B2GP-PLYP-D3(BJ)//ωB97X-D3(BJ) run on gas-phase dissociative ionization e⁻ + GaMe2(NC4H8) → GaMe2 + NC4H8⁺ (rearranged) + 2 e⁻, ligand: pyrrolidino (remark: not checked against measurements) finished: thermodynamic energy threshold E_thr at 0 K = 8.63 eV
ωB97M-V with measured sublimation enthalpies and rev-vdW-DF2's formation energy of the solid run on reaction TiCpCl3(g) + 3 AlH3(N(CH3)3)(g) → TiAl(s) + AlCp(g) + AlCl3(g) + 3 N(CH3)3(g) + 9/2 H2(g) (remark: this method missed its lab check) finished: ΔH(298 K) of reaction = 1.03 eV